Computed values

Crystal	Theory	Reflectance (450 nm) [%]	Reflectance (550 nm) [%]	Reflectance (633 nm) [%]	Reflectance (650 nm) [%]
hexagonal CoSe	DFT-r2SCAN	41	54	56	56